Calculated properties

| Compound | Case | Functional | Remark | Result |
|---|---|---|---|---|
| Si(100)-2×1 fully terminated by H–Si–Si–H dimers | reaction Si-H* + AlMe2Cl → Si-AlMeCl* + CH4 (ligand exchange on a hydrogen-ended surface), in-plane supercell area of 1.18 nm² | transition-state theory on HSE06-D3(BJ)//r²SCAN+rVV10 with a CCSD(T) cluster correction | not checked against measurements | log10 of the rate constant of crossing the barrier in s⁻¹ (from the adsorbed state, 300 °C) -0.5; log10 of the rate constant of crossing the barrier in s⁻¹ (from the adsorbed state, 400 °C) 1.3 |
| AlN(10-10) with full NH$_{2}$ coverage of the surface Al sites and full H coverage of the surface N sites (one per site) | reaction N-H* + Sn(NMe2)4 → N-Sn(NMe2)3* + HNMe2 (first ligand exchange), A = 0.93 nm² per surface cell | transition-state theory on rev-vdW-DF2//r²SCAN+rVV10 | r2SCAN+rVV10 missed its lab check on barriers; a higher saddle may lie on the way; a lower path may exist; crowded by its periodic images | log10 of the rate constant of crossing the barrier in s⁻¹ (from the adsorbed state, 100 °C) 0.3; log10 of the rate constant of crossing the barrier in s⁻¹ (from the adsorbed state, 200 °C) 2.9; log10 of the rate constant of crossing the barrier in s⁻¹ (from the adsorbed state, 300 °C) 4.7; log10 of the rate constant of crossing the barrier in s⁻¹ (from the adsorbed state, 400 °C) 5.9 |
| β-Si3N4(0001) with 6.0 NH2 and 6.0 NH per nm² | reaction N-AlCl2* + NH3 → N-AlCl(NH2)* + HCl (co-reactant's ligand exchange; following N-H* + AlCl3 → N-AlCl2* + HCl; the grafted Al is bonded to one N and two NH2 of the surface), 1.50 nm² cell | transition-state theory on rev-vdW-DF2//r²SCAN+rVV10 | r2SCAN+rVV10 missed its lab check on barriers; the products lie above the transition state | log10 of the rate constant of crossing the barrier in s⁻¹ (from an intermediate, 300 °C) 5.7; log10 of the rate constant of crossing the barrier in s⁻¹ (from an intermediate, 400 °C) 6.8 |
| OH-covered a-SiO$_{2}$ with 4.1 OH nm⁻² | reaction O-H* + O-AlMe2* → (O)2AlMe* + CH4 (later ligand exchange; following O-H* + AlMe3 → O-AlMe2* + CH4; the grafted Al is bonded to one O and one OH of the surface), A = 1.45 nm² per surface cell | transition-state theory on rev-vdW-DF2//r²SCAN+rVV10 | r2SCAN+rVV10 missed its lab check on barriers; a higher saddle may lie on the way; one patch of a glass that a learned potential made | log10 of the rate constant of crossing the barrier in s⁻¹ (100 °C) 6.1; log10 of the rate constant of crossing the barrier in s⁻¹ (200 °C) 7.4; log10 of the rate constant of crossing the barrier in s⁻¹ (300 °C) 8.3; log10 of the rate constant of crossing the barrier in s⁻¹ (400 °C) 8.9 |
| 2×1-reconstructed Si(001), otherwise H-terminated | reaction Si3H8(g) → Si2H5* + SiH3* (dissociative adsorption) at neighbouring atoms of two dimers in one row (bare Ge and bare Ge), A = 2.36 nm² per surface cell | transition-state theory on HSE06-D3(BJ)//r²SCAN+rVV10 | r2SCAN+rVV10 missed its lab check on barriers | log10 of the rate constant of crossing the barrier in s⁻¹ (from the adsorbed state, 800 °C) 9.9; log10 of the rate constant of crossing the barrier in s⁻¹ (from the adsorbed state, 1000 °C) 10.1 |
| hydroxylated β-Ga2O3(010), with 5.8 terminal OH and 5.8 bridging OH per nm² | reaction O-GaMe2* + O → O-GaMe(CH2)* + OH (hydrogen abstraction by a radical; following O-H* + GaMe3 → O-GaMe2* + CH4; the grafted Ga is bonded to one O and one OH of the surface), 1.37 nm² cell | transition-state theory on ωB97M-V//r²SCAN+rVV10 | not checked against measurements; a spin crossing wasn't calculated | log10 of the rate constant of crossing the barrier in s⁻¹ (from the adsorbed state, 300 °C) 9.9; log10 of the rate constant of crossing the barrier in s⁻¹ (from the adsorbed state, 400 °C) 10.3 |
| adsorbate-free Al$_{0.5}$Ga$_{0.5}$N(10-10) | reaction NH3(g) → NH2* + H* (dissociative adsorption; NH2 goes to the Ga atom and H to the N atom) at two bonded surface atoms (bare Ga and bare N), A = 1.27 nm² per surface cell | transition-state theory on HSE06-D3(BJ)//r²SCAN+rVV10 | r2SCAN+rVV10 missed its lab check on barriers; one random arrangement of the alloy; the adsorbed state is at another site | log10 of the rate constant of crossing the barrier in s⁻¹ (from the adsorbed state, 700 °C) 7.9; log10 of the rate constant of crossing the barrier in s⁻¹ (from the adsorbed state, 900 °C) 8.8; log10 of the rate constant of crossing the barrier in s⁻¹ (from the adsorbed state, 1100 °C) 9.5 |
| H-covered GaN(0001), strained by −3.0% in its plane | reaction H* + H* → H2(g) (recombinative desorption) at two neighbouring top atoms (Ga-H and Ga-H), H on three top atoms in four, 0.99 nm² cell | transition-state theory on r²SCAN+rVV10 | this method missed its lab check on barriers | log10 of the rate constant of crossing the barrier in s⁻¹ (700 °C) 1.0; log10 of the rate constant of crossing the barrier in s⁻¹ (900 °C) 3.3; log10 of the rate constant of crossing the barrier in s⁻¹ (1100 °C) 5.0 |
| otherwise H-covered 4H-SiC(11-20) | reaction SiH3* → SiH2* + H* (decomposition of an adsorbed fragment; the group's H moves to a surface C atom that is bonded to its site) at two bonded surface atoms (Si-SiH3 and bare C), 1.07 nm² cell | transition-state theory on ωB97M-V//r²SCAN+rVV10 | r2SCAN+rVV10 missed its lab check on barriers | log10 of the rate constant of crossing the barrier in s⁻¹ (1100 °C) 8.4; log10 of the rate constant of crossing the barrier in s⁻¹ (1350 °C) 9.1; log10 of the rate constant of crossing the barrier in s⁻¹ (1600 °C) 9.7 |
| OH-covered a-InGaZnO$_{4}$ with 6.9 OH nm⁻² | reaction O-H* + O-Hf(NEtMe)3* → (O)2Hf(NEtMe)2* + HNEtMe (later ligand exchange; following O-H* + Hf(NEtMe)4 → O-Hf(NEtMe)3* + HNEtMe; the grafted Hf is bonded to two O of the surface), A = 1.16 nm² per surface cell | transition-state theory on HSE06-D3(BJ)//r²SCAN+rVV10 | r2SCAN+rVV10 missed its lab check on barriers; a higher saddle may lie on the way; may be largely strain; one patch of a glass that a learned potential made; the products lie above the transition state | log10 of the rate constant of crossing the barrier in s⁻¹ (from the start of the path, 100 °C) 8.0; log10 of the rate constant of crossing the barrier in s⁻¹ (from the start of the path, 200 °C) 8.9; log10 of the rate constant of crossing the barrier in s⁻¹ (from the start of the path, 300 °C) 9.6; log10 of the rate constant of crossing the barrier in s⁻¹ (from the start of the path, 400 °C) 10.0 |
| hydroxylated monoclinic HfO$_{2}$(-111) with 2.3 terminal and 2.3 bridging OH/nm² | reaction O-H* + O-Hf(OH)3* → (O)2Hf(OH)2* + H2O (condensation; following O-H* + HfCl4 → O-HfCl3* + HCl and then O-HfCl3* + H2O → O-HfCl2(OH)* + HCl and then O-HfCl2(OH)* + H2O → O-HfCl(OH)2* + HCl and then O-HfCl(OH)2* + H2O → O-Hf(OH)3* + HCl; the grafted Hf is bonded to two O and one OH of the surface), A = 1.31 nm² per surface cell | transition-state theory on RPBE//r²SCAN+rVV10 | not checked against measurements; the products lie above the transition state | log10 of the rate constant of crossing the barrier in s⁻¹ (100 °C) 3.2; log10 of the rate constant of crossing the barrier in s⁻¹ (200 °C) 5.2; log10 of the rate constant of crossing the barrier in s⁻¹ (300 °C) 6.5; log10 of the rate constant of crossing the barrier in s⁻¹ (400 °C) 7.4 |